[r²SCAN] ZrNpSrO6 (P-31c, trigonal): separation of the two highest valence bands in the VBM spin channel = 0.00 eV, energy offset to the valence-band maximum of the other spin channel = 0.82 eV